Calculated properties

Compound; Functional; Remark; Molar reaction enthalpy ΔrH at T = 298 K [kJ mol⁻¹]
gas-phase protolysis IrCp(CO)2 + CH3OH → Ir(CH3O)(CO)2 + CpH; PBE0-D3(BJ)//ωB97X-D3(BJ); the same calculation in ωB97M-V missed its lab check on transition metals' reaction enthalpies; 157.2